First-principles data

formula  space group  method  formation energy from the elements [eV per atom]
Mg3PtGa3Si2  #189  r2SCAN meta-GGA  -0.3
Cs3AcPu2S6  #12  r2SCAN+rVV10  -2.0
BaY2GeN4  #63  r2SCAN meta-GGA  -1.3
TaBTe  R-3m  r2SCAN+rVV10  -0.5
NdNiO2  #123  r2SCAN+U  -2.4
Na6Mn3Cl14  #143  r2SCAN+U+rVV10  -1.7
SbN2Te2  #12  r2SCAN+rVV10  0.0
ordered ScSe0.5S0.5  #194  r2SCAN meta-GGA  -2.0
C10H14CdN4O4  #2  r2SCAN+rVV10  -0.3
Fe3NiRh6  #11  r2SCAN meta-GGA  -0.1
Ba2PdZrSe5  Cmc21  r2SCAN+rVV10  -1.6
Cs2LiPuCl6  #225  r2SCAN+U  -2.4
La9In4  #87  r2SCAN meta-GGA  -0.4
Am3Si6N11  P4bm  r2SCAN meta-GGA  -1.3
Sr2In12Ga  #125  r2SCAN meta-GGA  -0.3
HfCrAs2  #164  r2SCAN meta-GGA  -0.8
Zn5Ga4Al2  C2/m  r2SCAN meta-GGA  0.1
TaCrB4  #191  r2SCAN meta-GGA  -0.6
C2H9FeNO7P2  P-1  r2SCAN+U+rVV10  -1.2
CH6CdCl3N3  #62  r2SCAN+rVV10  -0.7
BaCoAl4  #51  r2SCAN meta-GGA  -0.3
HoCu2Ge2  #139  r2SCAN meta-GGA  -0.5
Ba2Pd3GaSn4  #115  r2SCAN meta-GGA  -0.7
V3(P2O7)2  P21/c  r2SCAN+U  -2.5